DFT results

HISS run on interstitial H atom near the interface of a SiO2 layer on Si(110), 1.5 Å into the Si from interface 1, bonded to 2 Si at charge +1, bonded to 1 Si at charge -1 (remark: one site in one model; shallow levels aren't counted; its depth differs with its charge) finished: stable defect charge at EF − EV = 0, with EV that of Si = 1 e, equilibrium charge state at EF = EC in Si = -1 e